Calculated properties

* the aqueous equilibrium [Ce(H2O)8]³⁺ + C6H12NO4⁻ ⇌ [Ce(C6H12NO4)(H2O)4]²⁺ + 4 H2O, ligand, in any protonation state: bicinate: ωB97M-V/C-PCM//B3LYP-D4 with no outer waters (remark: the same calculation in ωB97M-V/SMD missed its lab check) common logarithm of the equilibrium binding constant at 25 °C 15.5
* α-cristobalite SiO2(101) at a hydroxyl coverage of 4.9 nm⁻² (one OH per silanol Si), reaction In-O-H* + SiMe3(NMe2) → In-O-SiMe3* + HNMe2 (next cycle's ligand exchange; following O-H* + InMe3 → O-InMe2* + CH4 and then O-InMe2* + H2O → O-InMe(OH)* + CH4 and then O-InMe(OH)* + H2O → O-In(OH)2* + CH4; the grafted In is bonded to one O and one OH of the surface), in-plane supercell area of 1.63 nm²: rev-vdW-DF2//r²SCAN+rVV10 (remark: r2SCAN+rVV10 missed its lab check on barriers; a higher saddle may lie on the way; a lower path may exist; the saddle covers only a later part of the step; the saddle covers only part of the step; the starting surface has a lower form) transition-state energy relative to the adsorbed products 1.36 eV
* hydroxyl-covered m-HfO2(-111) with terminal OH at 2.3/nm², bridging OH at 2.3/nm² and H2O at 2.3/nm², F atom (in C5HF6O2; bonded to C; one of 6 alike) of reacted hexafluoroacetylacetone (enol) (split into C5HF6O2 (on Hf) and H (on O)), adsorbate coverage of 0.76 per nm²: HSE06 ΔSCF on r²SCAN+rVV10 geometries (remark: its lab check passed, but had no case like this; other products may be lower) F 1s BE (vs. E_vac of the adsorbate-free surface, one-point calibration to experiment) 693.41 eV
* CH2CHCCH/Rh(100): r²SCAN+rVV10//rev-vdW-DF2 (remark: the same calculation in rev-vdW-DF2 missed its lab check) adsorption energy, with more negative values meaning stronger binding -4.63 eV, formation energy (reference species: CH4(g), H2(g)) 3.00 eV
* gaseous ZnI, name: zinc monoiodide: G0W0@ωB97X-D3(BJ)//ωB97X-D3(BJ) (remark: not checked against measurements) electron binding energy of occupied level 1, numbered downward from the highest with degenerate levels taken together 8.4 eV, electron binding energy of occupied level 2, numbered downward from the highest with degenerate levels taken together 9.7 eV, electron binding energy of occupied level 3, numbered downward from the highest with degenerate levels taken together 11.2 eV, electron binding energy of occupied level 4, numbered downward from the highest with degenerate levels taken together 12.0 eV, electron binding energy of occupied level 5, numbered downward from the highest with degenerate levels taken together 17.9 eV, electron binding energy of occupied level 6, numbered downward from the highest with degenerate levels taken together 20.7 eV
* Ta (elemental tantalum) (Im-3m), Ar bound to a monovacancy, 9-fold Ta-coordinated Ar, vacancy E_f included, Ar chemical potential set by Ar gas: DFT-r2SCAN (remark: not checked against measurements) E_sol (no ZPE) 7.28 eV, heat of solution with zero-point correction 7.31 eV
* hexagonal gallium mononitride, indium–vacancy defect pair (In_Ga–V_Ga), total magnetic moment 3 μB for q = 0 and 2 μB for q = -1: DFT-r2SCAN (remark: the spin is unsure; from an extrapolated curve; such barriers missed their lab check, and real ones can be far lower) electron capture barrier Eb (classical, CCD, initial charge state q = 0) 0.86 eV, classical hole capture barrier at charge -1 from the configuration coordinate diagram 0.20 eV
* tetragonal strontium titanium trioxide, titanium-site rhodium (Rh_Ti), total magnetic moment 3 μB for q = +2 and 2 μB for q = +1: DFT-HSE06 (remark: depends on the cell's size; the host itself traps this carrier about as well; may include a distortion of the host itself) (2+/1+) defect level above the top of the valence band 0.51 eV, (2+/1+) defect level below the bottom of the conduction band 2.84 eV
* rock salt ZnO with La on 4.17% of the cation sites and compensating vacancies on 2.08% of the cation sites, stress-free, one quasi-random Zn45La2O48 cell: DFT (LDA) (remark: not checked against measurements) a-axis lattice constant 4.265 Å
* the reaction Al(C2H5)* → Al* + C2H5* on Al-terminated Al3Ti(110) precovered with 10.7 C per nm², 1.4 nm² cell: RPBE//rev-vdW-DF2 (remark: the surface itself rearranges; the layer rearranges into a lower form than its reference; the layer has a lower arrangement that the search missed; may include a further rebuilding of the surface) reverse activation barrier from the separately adsorbed products 0.80 eV
* 4H-SiC (P63mc), Cl on C's site next to Sc on Si's site, 4H polytype, charge -2, C1 symmetry: DFT-r2SCAN minimum Cl-Si bond distance at the defect site 2.135 Å, total spin moment m_spin 0 μB
* the reaction Zn(Me-amd)(C2H5)* → Zn(Me-amd)* + C2H5* on Ni(111), Me-amd: N,N'-dimethylacetamidinate: r²SCAN+rVV10//rev-vdW-DF2 (remark: the same calculation in rev-vdW-DF2 missed its lab check; only an estimate, as no saddle converged) barrier height from the adsorbed reactant to the transition state 0.63 eV, transition-state energy referenced to the vapour-phase reactant -2.26 eV
* Mo3Si (trimolybdenum silicide) (Pm-3n), silicon-site tantalum (Ta_Si), element-rich limits at μi = μi(pure element) or where a vacancy formation energy reaches zero, other compounds neglected: optB86b-vdW on r²SCAN geometries (remark: not checked against measurements) heat of solution of bulk tantalum at the Mo-rich limit 0.65 eV, heat of solution of bulk tantalum at the Si-rich limit 1.87 eV
* elementary step CH3CH2I* → CH2CH2I* + H* on CH2CHCH2-covered Ru(0001) with 2.9 preadsorbed CH2CHCH2 per nm², in-plane cell area 1.02 nm²: harmonic transition-state theory on rev-vdW-DF2 (remark: this method missed its lab check on clean surfaces' barriers; any barrier to entering the layer is left out) log10 of the reactive sticking probability at 300 °C, assuming no blocking by the layer -1.1
* amorphous In-Zn-O with In:Zn = 1:5, Zn atom (with a share of the trapped electrons; neighbours O at 1.98 and 1.99 Å; nearest metal Zn at 2.36 Å; 1.65 Å from the defect) at an O vacancy (charge 0; the missing O was bonded to 1 In and 3 Zn; nearest metals Zn at 1.6 Å, Zn at 2.1 Å, Zn at 2.3 Å, In at 2.6 Å and Zn at 3.3 Å): r²SCAN ΔSCF (remark: not checked against measurements; a learned potential made the glass) ΔBE(Zn 2p) relative to the Zn mean in the defect-free film 0.54 eV
* Sb substituting for Si at the coincidence interface of Si-terminated NiSi2(111) with Ti-terminated TiN(111), substituting on the most open Si site, one solute atom per 0.88 nm², matched at 7:12 surface cells, rotated by 10.9°, TiN strained by -2.8% and -2.8%: DFT-r2SCAN (remark: not checked against measurements; an idealized interface, with no sites tried inside the TiN) segregation energy relative to a substitutional site in bulk NiSi2 (negative = favorable segregation) -1.01 eV
* gaseous TeO2(OH), name: hydroxodioxotellurium: binary-encounter-Bethe (BEB) theory on Hartree-Fock orbitals with an ωB97M-V threshold (remark: this method missed its lab check) maximum total electron-impact ionization cross section 7.85 Å²
* beta-trisilicon tetranitride, nitrogen-site selenium (Se_N), N 2c site on the threefold axis, -1 charge state: PBEsol (partly with r²SCAN force constants) + T-matrix (remark: not checked against measurements; the defect's scattering is probably a little low; a charged defect's resonance can depend on the cell's size; this method makes the pure crystal's conductivity far too high) lowest resonant phonon-scattering frequency, sharp or broad, from the scattering phase shifts 4.0 THz
* hafnon (hafnium(IV) silicate), phosphorus–titanium defect pair (P_Si–Ti_Hf), charge -3, C1 symmetry, atom: the defect's P, with 3 O and 1 Si as neighbours: HSE06 at r²SCAN's lattice ωE (stiffest axis, all other atoms clamped) 668 cm^-1
* F-covered RuAl(110) (9.0 F/nm² on the terrace), etch step *RuF4 + *F → RuF5(g) (the Ru is an adatom, and takes F from the terrace), surface area of 1.00 nm² per cell: r²SCAN+rVV10 (remark: not checked against measurements; includes a rearrangement of the surface; its electronic state is in doubt; other bonds change too; r2SCAN+rVV10's magnetism here may be an artefact) energy barrier from the start of the reaction path 0.58 eV, ETS − E_products(ads) 0.03 eV
* α-aluminum(III) oxide (R-3c), oxygen-site tellurium (Te_O), total magnetic moment 1 μB for q = +1 and 0 μB for q = 0: DFT-HSE06 generalized coordinate change ΔQ, charge states +1/0 2.64 amu^½ Å, largest atomic displacement between the +1 and 0 charge states 0.20 Å
* amorphous Ga-Zn-O with Ga:Zn = 5:1, O atom (bonded to 2 Ga and 1 Zn at 1.81 to 2.03 Å), melt-quench model no. 3, without defects: DFT-r2SCAN (remark: such values missed their lab check; a learned potential made the glass) ¹⁷O quadrupole coupling C_Q (eQV_zz/h) 4.41 MHz, quadrupole asymmetry parameter η 0.29
* gaseous PtF4, name: platinum tetrafluoride: binary-encounter-Bethe (BEB) theory on G0W0 levels//ωB97X-D3(BJ) (remark: not checked against measurements) Maxwell-averaged electron ionisation rate coefficient ⟨σv⟩ at Te = 2 eV 3.8e-17 m³/s, Maxwell-averaged electron ionisation rate coefficient ⟨σv⟩ at Te = 3 eV 5.6e-16 m³/s, Maxwell-averaged electron ionisation rate coefficient ⟨σv⟩ at Te = 5 eV 5.9e-15 m³/s, Maxwell-averaged electron ionisation rate coefficient ⟨σv⟩ at Te = 10 eV 4.4e-14 m³/s
* elementary step CH3C(O)CHC(CH2)O* → CH3CCHC(CH2)O* + O* on the Al/Cu-terminated η2-CuAl(001) surface, with cell axes ordered b < c < a: optB88-vdW//rev-vdW-DF2 (remark: not checked against measurements) ΔE_rxn (species adsorbed separately) -0.29 eV
* ZrC (Fm-3m), in tension along [110], other stresses relaxed: DFT-r2SCAN (remark: past the first instability in r2SCAN) d_min(Zr–C) at peak stress (neighbor pairs of the unstrained lattice) 2.23 Å, d_max(Zr–C) at peak stress over pairs that are neighbors at zero strain 2.70 Å
* amorphous phase of In-Ga-Zn-O with 5:1:6 cation stoichiometry, O atom (bonded to 2 In, 1 Ga and 1 Zn; 3.11 Å from the defect) at an O vacancy holding one H (charge -1; as H on metal; the missing O was bonded to 4 In; nearest metals In at 1.5 Å, In at 2.1 Å, In at 2.2 Å, In at 2.5 Å and Zn at 3.7 Å): DFT-r2SCAN (remark: not checked against measurements; a learned potential made the glass; it may ionize in a larger cell; metals trap two of the electrons, and in HSE06 such forms are almost never as stable as charge +1; without the cell's charged background, about 0.2 eV higher per unit of positive charge; with the core hole its sign may differ) O 1s binding energy shift in the initial-state approximation, relative to the O mean in the pristine film 0.16 eV, initial-state O 1s core-level binding energy shift relative to the same atom in the defect-free structure -0.03 eV
* hydroxylated β-Ga2O3(010), with 5.8 terminal OH and 5.8 bridging OH per nm², surface Ga atom (bonded to 5 O, and to F of the adsorbate; 1.9 Å below the adsorbate-free surface's top heavy atom; Ga-O 1.88 to 2.12 Å, Ga-adsorbate F 2.06 Å) beside intact adsorbed MoF6, coverage 0.73 per nm²: HSE06 ΔSCF on r²SCAN+rVV10 geometries (remark: its lab check passed, but had no case like this; at best metastable, as a reacted form is lower; a bond of the surface opens) gallium 2p3/2 core-electron binding energy shift (ΔCEBE) from the same level in the substrate 0.61 eV
* B at the Cu/rock-salt TaN coincidence interface (Cu(111) ∥ TaN(111), Ta-terminated), Γ = 1/0.72 atoms/nm², 13:9 interface supercell, twisted by 13.9°, TaN lattice strained -2.3% and -2.3%: RPBE (remark: the same calculation in r2SCAN missed its lab check; an idealized interface, with no sites tried inside the TaN; the partner has distorted; the conductor would break within itself first) solute-induced change in the work of separation per solute atom in the Rice-Wang model, solute on the TaN side after fracture (negative = embrittling) -0.25 eV
* a shorted capacitor of wurtzite Ga0.67Sc0.33N (0001) between V-ended VN(111) electrodes, 8 cation planes thick, ordered alloy with zigzag chains of the rarer cation, rock-salt VN strained to fit the film, single domain: r²SCAN+rVV10 (remark: this method missed its lab check; an interface reacted; rough, as the potential in the film isn't linear; includes any change in the interface's bonding) change in electron barrier height on polarisation reversal (pointing away from the electrode minus towards it) -0.04 eV, effective screening length λ_eff -0.002 Å
* SiH2Cl2* → SiH2Cl* + Cl* on Ni-precovered, Si-terminated NiSi2(111) (15.6 Ni/nm²), in-plane cell area 1.15 nm²: optB88-vdW//rev-vdW-DF2 (remark: not checked against measurements; an adsorbed state may be short-lived; it may split as it lands) ΔE_rxn (species adsorbed separately) -0.03 eV
* RhSi (rhodium monosilicide) (Pnma), unsupported (001) film with a thickness of 1.28 nm, made, 16 atomic planes, Si termination top and bottom, bulk-truncated d12(Si–Rh) = 0.93 Å, 300 K, I ∥ [100]: PBEsol on rescaled r²SCAN geometries (remark: not checked against measurements) ballistic Landauer conductance per unit width at μ − EF = -0.2 eV 2.83 G₀/nm, ballistic Landauer conductance per unit width at μ − EF = -0.1 eV 2.71 G₀/nm, ballistic Landauer conductance per unit width at μ − EF = +0.1 eV 3.54 G₀/nm, ballistic Landauer conductance per unit width at μ − EF = +0.2 eV 3.87 G₀/nm
* amorphous SiC:H dielectric whose H atomic fraction is 42% (represented by Si40C44H60), reaction Si-CH3 + CH3OH → Si-OCH3 + CH4 of one molecule with one Si-CH3 bond, for cleavage of one typical Si–C bond of length 1.89 Å, Si center bound to 4 C, departing C bound to 3 H and 1 Si, angles at C of 111°, 111° and 112° to the bond: r²SCAN on r²SCAN+rVV10 geometries (remark: the same calculation in r2SCAN+rVV10 missed its lab check on reaction energies; the glass is a bond-switching model) ΔEr (free gas + empty glass → reacted glass + free gaseous byproduct, < 0 if favorable) -1.09 eV